First-principles data

Crystal & Space group & System & Theory & Result \\
\hline
MnZn3Te4 & P-42m & - & HISS & volume 29.5 Å³ per atom \\
orthorhombic BaSrPdAg & Amm2, No. 38 & -2% isotropic strain within the (001) plane & PET-OMat-S (machine-learned potential) & lowest optical phonon at the zone centre (negative if imaginary) 62.36 cm⁻¹ \\
tetragonal TaNi & P4/mmm, No. 123 & at the lattice parameters of TaPt & DFT-r2SCAN & density of states within about 0.2 eV of the Fermi level 0.874 states/eV per atom; mean Fermi velocity 4.352 10⁵ m/s; spin polarisation near the Fermi level -1.07 %; largest spin moment on one atom 0.316 μB \\
LaCo2Si2 & I4/mmm & on the lattice of LaOs2Si2 & r2SCAN+rVV10 & density of states within about 0.2 eV of the Fermi level 0.651 states/eV per atom; spin polarisation near the Fermi level 19.91 %; largest spin moment on one atom 0.928 μB \\